Computed values

LAK on r2SCAN geometries run on a-InGaZnO4 (cooling rate 3 K/ps), Ga atom (neighbours O at 1.81, 1.82, 1.83 and 1.87 Å; nearest metal In at 2.97 Å; 3.51 Å from the defect) at interstitial H (charge 0; as H on metal; nearest metals Zn at 1.7 Å, Ga at 2.1 Å, Zn at 2.8 Å, Ga at 3.2 Å and In at 3.4 Å) (remark: a learned potential made the glass; this form is never the stable one in HSE06) finished: l = 0 component of the spin population in the atom's PAW augmentation sphere = -0.001 electrons, np↑ − np↓ within the atomic PAW sphere = 0.000 electrons, atomic d spin population ρd within the PAW radius = 0.002 electrons
ωB97M-V/SMD//B3LYP-D4 run on first intermediate in the aqueous cleavage of the Ge-Ge bond of Ge(SiH3)2(OH)-GeH3 (a cluster model of SiGe) by OH⁻, 3 further explicit waters, etchant at 1 mol/L, associative path; at this point: adduct finished: Ge-Ge Wiberg bond order (bond to the leaving group) = 0.96, IAO partial charge of the central Ge = 0.37 e, IAO partial charge of the leaving germanium atom = 0.25 e
DD-RSH-CAM run on rutile (titania), substitutional boron on the oxygen site (remark: an unsure finite-size correction) finished: E_ZPL (hole capture, initial charge +4) = 3.49 eV, reorganisation energy λ for hole capture by a centre of charge +4 = 1.22 eV, mean phonon energy Eph for capture of a hole by the +4 charge state = 81 meV, Huang–Rhys factor (lower bound) for hole capture in the +4 charge state = 14.9, classical activation energy for non-radiative capture of a hole by the defect with charge +4 = 1.06 eV, luminescence band maximum for radiative capture of a hole by the defect with charge +4 = 2.27 eV
transition-state theory on rev-vdW-DF2//r2SCAN+rVV10 run on β-Si3N4(0001) with 6.0 OH and 6.0 NH per nm², carrying the product of O-H* + MoCl5 → O-MoCl4* + HCl, H2 adsorbed, A = 1.50 nm², P = 10 Pa (remark: not checked against measurements; the precursor's own reaction is doubtful; the slab has a lower form) finished: common logarithm of the fraction of sites occupied by the intact molecule at equilibrium at 250 °C, disregarding reactions = -6.9
transition-state theory on r2SCAN+rVV10 run on a-Al2O3 with an OH site density of 7.2 sites/nm², reaction [C4H7O2]* + MoCl5 → Cl* + [C4H7O2]MoCl4* at a full inhibitor layer of butanoic acid (bound by nPrCOOH + OH* → C4H7O2* + H2O; 4.5 per nm²), less one molecule per cell,, A = 1.11 nm², P = 10 Pa (remark: not checked against measurements; an unconfirmed saddle; one patch of a glass that a learned potential made; the product can fall back, so it assumes a further step that takes 1 s; the reference layer relaxed to a lower form; the slab has a lower form; with estimated vibrations) finished: log10(net TOF / s⁻¹) at 250 °C, without competing reactions = -16.0, log10(net TOF / s⁻¹) at 400 °C, without competing reactions = -14.7, log10(net TOF / s⁻¹) at 550 °C, without competing reactions = -14.5
PBEsol run on wurtzite ZnO with Na on 4.17% of the cation sites and Ga on 4.17% of the cation sites, stress-free, one quasi-random Zn44Na2Ga2O48 cell, single domain (remark: the same calculation in r2SCAN+rVV10 missed its lab check) finished: d33 piezoelectric coefficient = 12.0 pm/V, d31 piezoelectric coefficient = -6.0 pm/V, d15 piezoelectric coefficient = -13.4 pm/V, effective thin-film piezoelectric constant d33,f, clamped in plane, along c = 5.97 pm/V
HISS run on 4H-SiC [P63mc], F on C's site, on the quasi-cubic site of C, net spin 0 μB at charge +1 and 1 μB at charge 0 (remark: such values missed their lab check) finished: reorganisation energy λ for q = +1, starting at the q = 0 equilibrium geometry = 0.89 eV, S (q = +1, from the q = 0 geometry) = 16, ħΩ (charge +1, +1/0 configuration coordinate) = 55 meV, ħΩ (charge 0, +1/0 configuration coordinate) = 39 meV, full width at half maximum of the emission band at 0 K for hole capture at charge 0 = 0.46 eV
scalar-relativistic r2SCAN run on isolated neutral C–Sc diatomic system, CM-frame energies, classical scattering off the repulsive wall of the lowest electronic state found (remark: not checked against measurements) finished: transport cross section at 100 eV = 1.91 Å², transport cross section at 300 eV = 1.10 Å², transport cross section at 1000 eV = 0.468 Å², transport cross section at 3000 eV = 0.184 Å²
r2SCAN+rVV10 run on 2×1 reconstruction of the clean Si(001) surface, reaction H2O(g) → OH* + H* (dissociative adsorption; OH goes to the Si atom and H to the Ge atom) at neighbouring atoms of two dimers in one row (bare Si and bare Ge), periodic surface cell, 2.36 nm² (remark: the path was followed in a higher electronic state) finished: zero-point energy correction to the reaction energy from the separated reactants to the product = 0.01 eV
r2SCAN on r2SCAN+rVV10 geometries run on α-cristobalite SiO2(101) with 4.9 single silanols per nm², C atom (in C8H19MoN2O; bonded to N and 3 C; one of 2 alike) of the adsorbed product of the step O-Mo(NtBu)2(NMe2)* + H2O → O-Mo(NtBu)2(OH)* + HNMe2 (earlier: Mo(NtBu)2(NMe2)2 binds at O-H and loses NMe2 as HNMe2), coverage 0.61 per nm² (remark: the product may have lower forms) finished: Bader atomic charge q(C) in the electronic ground state = 0.47 e, Bader charge on C in the core-hole state, including the charge of the hole = -0.68 e, adsorbate's uptake of Bader electrons in response to core ionisation (overstates the charge transfer) = 0.11, difference between the highest and lowest initial-state C 1s shifts of like atoms = 0.28 eV
r2SCAN run on amorphous In-Ga-Zn-O (In:Ga:Zn = 2:2:1), O atom (neighbours Ga at 1.82 Å (which has 4 O), In at 2.11 Å (5 O), In at 2.27 Å (6 O); 2.36 Å from the defect) at interstitial H (charge -1; as H on metal; nearest metals In at 2.0 Å, Ga at 2.1 Å, In at 2.2 Å, Ga at 2.6 Å and Ga at 3.0 Å) (remark: such values missed their lab check; a learned potential made the glass; usually not the lowest form at this charge) finished: NQCC C_Q for ¹⁷O = -5.05 MHz, quadrupole asymmetry parameter η = 0.87
r2SCAN ΔSCF on HSE06 geometries run on monoclinic-phase (001) HfO2 on top of a-SiO2, Si atom (bonded to 3 O at 1.63 to 1.64 Å and 1 Si at 2.30 Å; 1.4 Å from the defect's centre; 3.8 Å into the amorphous SiO2 from the interface) at an O vacancy (charge 0; 3.5 Å into the amorphous SiO2 from the interface) in a stack (remark: atoms' shifts narrowly missed their lab check; one small model of the interface; the frozen core made Si's shifts 12% too large in test molecules) finished: ΔEB(Si 2p) referenced to the average line position inside the a-SiO2 layer without the defect = -1.15 eV
r2SCAN run on amorphous In-Ga-Zn-O (In:Ga:Zn = 5:1:3), O atom (bonded to 2 In and 1 Zn at 2.05 to 2.16 Å), defect-free quenched configuration #1 (remark: such values missed their lab check; a learned potential made the glass; the sign means little, as η is near 1) finished: NQCC C_Q for ¹⁷O = 3.96 MHz, quadrupole asymmetry parameter η = 0.91
DD-r2SCAN run on monoclinic zirconium oxide, oxygen-site vacancy, O site type: 3 × Zr at mean 2.09 Å, spin polarization 0 μB at q = +2 and 1 μB at q = +1 (remark: such values missed their lab check) finished: vertical optical emission energy, conduction band to defect, charge +2 before capture = 0.86 eV, vertical excitation energy from the defect level to the CBM, initial charge state +1 = 3.18 eV
rev-vdW-DF2 run on elementary step CH3CHC* + * → CH2CHC* + H* on Co(0001) (remark: not checked against measurements) finished: ΔE_rxn (species adsorbed separately) = -0.06 eV
rev-vdW-DF2 run on reaction Rh(cod)(Cp)* + O* → Rh(cod)* + cyclo[CH(O)CHCHCHCH]* on Rh(111), cod: 1,5-cyclooctadiene (remark: this method puts whole depositions too far uphill) finished: ΔE_rxn (species adsorbed separately) = -1.06 eV